Calculations on a surface Ir atom (bonded to 9 Ir, and to O of the adsorbate; level with the adsorbate-free surface's top heavy atom; one of 2 alike) beside the adsorbed product of the step Cu(acac)2 → Cu(acac)* + acac* on bare Ir(111) (coverage 0.98 per nm²) with r2SCAN+rVV10 (remark: the product may have lower forms) yield a smallest bond length d(Ir–Ir) of 2.68 angstrom, a longest Ir–Ir bond length of 2.76 angstrom and an Ir(surface)-O(adsorbate) bond distance of 2.14 angstrom.